DFT results

According to HSE06 with spin-orbit coupling, YGeO in P4/nmm has a Δk_W of the Weyl points nearest E_F (HSE06) of 0.00 Å⁻¹ and a log10 conduction-band electron density (cm⁻³, HSE06, T = 300 K) of 21.8.